{"formula": "trigonal Zr6C2N", "sg": "P-31m, No. 162", "xc": "r²SCAN", "elastic constant (C11) [GPa]": 296, "elastic constant (C12) [GPa]": 53.8, "elastic constant (C13) [GPa]": 58.8, "elastic constant (C33) [GPa]": 259, "elastic constant (C44) [GPa]": 9.8, "elastic constant (C15) [GPa]": 33.9}
{"formula": "hexagonal Zr3CoNiPdAl3", "sg": "P-6, No. 174", "xc": "r²SCAN", "elastic constant (C11) [GPa]": 229, "elastic constant (C12) [GPa]": 79.8, "elastic constant (C13) [GPa]": 127, "elastic constant (C33) [GPa]": 178, "elastic constant (C44) [GPa]": 94.2}
{"formula": "rhombohedral SrRh2Zn", "sg": "R-3m, No. 166", "xc": "r²SCAN", "elastic constant (C11) [GPa]": 208, "elastic constant (C12) [GPa]": 88.5, "elastic constant (C13) [GPa]": 17.6, "elastic constant (C33) [GPa]": 118, "elastic constant (C44) [GPa]": 9.5, "elastic constant (C14) [GPa]": -0.9}
{"formula": "Ti2Nb3Si4", "sg": "P21/c", "xc": "r²SCAN", "elastic constant (C44) [GPa]": 99.2, "elastic constant (C55) [GPa]": 92.8, "elastic constant (C66) [GPa]": 119, "elastic constant (C15) [GPa]": 10.1, "elastic constant (C25) [GPa]": -2.3, "elastic constant (C35) [GPa]": -8.6}
{"formula": "monoclinic Sc3Hf2TaN6", "sg": "C2/m, No. 12", "xc": "r²SCAN", "elastic constant (C44) [GPa]": 191, "elastic constant (C55) [GPa]": 190, "elastic constant (C66) [GPa]": 182, "elastic constant (C15) [GPa]": -22.5, "elastic constant (C25) [GPa]": 22.7, "elastic constant (C35) [GPa]": 1.6}
{"formula": "dashkovaite (magnesium formate dihydrate)", "xc": "r²SCAN+rVV10", "elastic constant (C44) [GPa]": 18.5, "elastic constant (C55) [GPa]": 15.7, "elastic constant (C66) [GPa]": 20.4, "elastic constant (C15) [GPa]": -6.1, "elastic constant (C25) [GPa]": -2.4, "elastic constant (C35) [GPa]": 1.6}
{"formula": "triclinic Sr2AgIrO6", "sg": "P-1, No. 2", "xc": "r²SCAN", "elastic constant (C45) [GPa]": -4.8, "elastic constant (C46) [GPa]": 3.6, "elastic constant (C56) [GPa]": -6.1}
{"formula": "monoclinic InSb2Se4Br", "sg": "C2/m, No. 12", "xc": "r²SCAN+rVV10", "elastic constant (C46) [GPa]": 12.6}
{"formula": "hexagonal HfMoP", "sg": "P-62m, No. 189", "xc": "r²SCAN", "elastic constant (C11) [GPa]": 377, "elastic constant (C12) [GPa]": 148, "elastic constant (C13) [GPa]": 131, "elastic constant (C33) [GPa]": 369, "elastic constant (C44) [GPa]": 146}
{"formula": "orthorhombic ScZrZn6", "sg": "Amm2, No. 38", "xc": "r²SCAN", "elastic constant (C44) [GPa]": 11.1, "elastic constant (C55) [GPa]": 47.7, "elastic constant (C66) [GPa]": 47.6}
{"formula": "monoclinic Ho2Mo2C3", "sg": "C2/m, No. 12", "xc": "r²SCAN", "elastic constant (C44) [GPa]": 75.8, "elastic constant (C55) [GPa]": 78.2, "elastic constant (C66) [GPa]": 88.9, "elastic constant (C15) [GPa]": -33.8, "elastic constant (C25) [GPa]": 3.1, "elastic constant (C35) [GPa]": 2.0}
{"formula": "RbBe2P3O10", "sg": "C2/c", "xc": "r²SCAN", "elastic constant (C11) [GPa]": 111, "elastic constant (C12) [GPa]": 43.4, "elastic constant (C13) [GPa]": 15.0, "elastic constant (C22) [GPa]": 85.4, "elastic constant (C23) [GPa]": 15.1, "elastic constant (C33) [GPa]": 67.1}
{"formula": "monoclinic ScAl3N4", "sg": "Cm, No. 8", "xc": "r²SCAN", "elastic constant (C46) [GPa]": 0.9}
{"formula": "MgZrV2O6", "sg": "P1", "xc": "r²SCAN+U", "elastic constant (C45) [GPa]": 6.7, "elastic constant (C46) [GPa]": 3.3, "elastic constant (C56) [GPa]": 1.9}
{"formula": "C8H20S2Si2", "sg": "P-1", "xc": "r²SCAN+rVV10", "elastic constant (C44) [GPa]": 10.0, "elastic constant (C55) [GPa]": 3.7, "elastic constant (C66) [GPa]": 2.5, "elastic constant (C14) [GPa]": 1.1, "elastic constant (C15) [GPa]": 0.8, "elastic constant (C16) [GPa]": 0.5}
{"formula": "L12 FePt3", "sg": "Pm-3m, No. 221", "xc": "r²SCAN", "elastic constant (C11) [GPa]": 341, "elastic constant (C12) [GPa]": 205, "elastic constant (C44) [GPa]": 120}
{"formula": "BaSrGa2Si2", "sg": "P-3m1", "xc": "r²SCAN", "elastic constant (C11) [GPa]": 137, "elastic constant (C12) [GPa]": 32.5, "elastic constant (C13) [GPa]": 22.2, "elastic constant (C33) [GPa]": 87.6, "elastic constant (C44) [GPa]": 41.1, "elastic constant (C14) [GPa]": -2.2}
{"formula": "tetragonal Ba2In5Al3", "sg": "P-4m2, No. 115", "xc": "r²SCAN", "elastic constant (C11) [GPa]": 68.6, "elastic constant (C12) [GPa]": 35.3, "elastic constant (C13) [GPa]": 27.9, "elastic constant (C33) [GPa]": 92.1, "elastic constant (C66) [GPa]": 26.9}
{"formula": "monoclinic NiCoMnS3", "sg": "P21/m, No. 11", "xc": "r²SCAN+rVV10", "elastic constant (C46) [GPa]": 18.4}
{"formula": "orthorhombic TmRhB4", "sg": "Pbam, No. 55", "xc": "r²SCAN", "elastic constant (C44) [GPa]": 122, "elastic constant (C55) [GPa]": 133, "elastic constant (C66) [GPa]": 213}
{"formula": "Hf3Au2Al4", "sg": "C2/m", "xc": "r²SCAN", "elastic constant (C11) [GPa]": 250, "elastic constant (C12) [GPa]": 95.9, "elastic constant (C13) [GPa]": 72.7, "elastic constant (C22) [GPa]": 251, "elastic constant (C23) [GPa]": 91.9, "elastic constant (C33) [GPa]": 235}
{"formula": "triclinic Sr2Co(SeO3)3", "sg": "P-1, No. 2", "xc": "r²SCAN+U", "elastic constant (C45) [GPa]": -5.7, "elastic constant (C46) [GPa]": -0.7, "elastic constant (C56) [GPa]": -3.0}
{"formula": "rhombohedral Pt6Ga8Al", "sg": "R-3, No. 148", "xc": "r²SCAN", "elastic constant (C15) [GPa]": 4.6}
{"formula": "cubic HfFe4Sn", "sg": "F-43m, No. 216", "xc": "r²SCAN", "elastic constant (C11) [GPa]": 129, "elastic constant (C12) [GPa]": 59.5, "elastic constant (C44) [GPa]": 81.9}
{"formula": "C18H10N4O4Zn", "sg": "P-1", "xc": "r²SCAN+rVV10", "elastic constant (C44) [GPa]": 4.5, "elastic constant (C55) [GPa]": 8.9, "elastic constant (C66) [GPa]": 8.3, "elastic constant (C14) [GPa]": 1.5, "elastic constant (C15) [GPa]": -0.6, "elastic constant (C16) [GPa]": -5.8}
{"formula": "monoclinic La4PtSe2S", "sg": "P2/m, No. 10", "xc": "r²SCAN+rVV10", "elastic constant (C44) [GPa]": 42.5, "elastic constant (C55) [GPa]": 39.8, "elastic constant (C66) [GPa]": 31.2, "elastic constant (C15) [GPa]": -7.7, "elastic constant (C25) [GPa]": 17.2, "elastic constant (C35) [GPa]": 4.3}
{"formula": "La4PtTe2Se", "sg": "P2/m", "xc": "r²SCAN+rVV10", "elastic constant (C11) [GPa]": 94.8, "elastic constant (C12) [GPa]": 39.8, "elastic constant (C13) [GPa]": 44.5, "elastic constant (C22) [GPa]": 106, "elastic constant (C23) [GPa]": 51.2, "elastic constant (C33) [GPa]": 91.0}
{"formula": "triclinic Ag5Au4Sb", "sg": "P-1, No. 2", "xc": "r²SCAN", "elastic constant (C44) [GPa]": 28.8, "elastic constant (C55) [GPa]": 25.5, "elastic constant (C66) [GPa]": 19.0, "elastic constant (C14) [GPa]": 7.3, "elastic constant (C15) [GPa]": 5.9, "elastic constant (C16) [GPa]": -4.5}
{"formula": "trigonal Ca3Au2As", "sg": "P-3m1, No. 164", "xc": "r²SCAN", "elastic constant (C11) [GPa]": 91.6, "elastic constant (C12) [GPa]": 40.9, "elastic constant (C13) [GPa]": 35.7, "elastic constant (C33) [GPa]": 62.5, "elastic constant (C44) [GPa]": 24.1, "elastic constant (C14) [GPa]": -0.4}
{"formula": "tetragonal HfZrGe2As2", "sg": "P4mm, No. 99", "xc": "r²SCAN", "elastic constant (C11) [GPa]": 228, "elastic constant (C12) [GPa]": 70.8, "elastic constant (C13) [GPa]": 61.5, "elastic constant (C33) [GPa]": 234, "elastic constant (C44) [GPa]": 45.2, "elastic constant (C66) [GPa]": 120}
{"formula": "monoclinic Sr2SiO4 (strontium orthosilicate)", "sg": "P21/m, No. 11", "xc": "r²SCAN", "elastic constant (C46) [GPa]": -9.6}
{"formula": "Sc2IrAgGa4", "sg": "Amm2", "xc": "r²SCAN", "elastic constant (C11) [GPa]": 149, "elastic constant (C12) [GPa]": 110, "elastic constant (C13) [GPa]": 74.0, "elastic constant (C22) [GPa]": 194, "elastic constant (C23) [GPa]": 78.4, "elastic constant (C33) [GPa]": 206}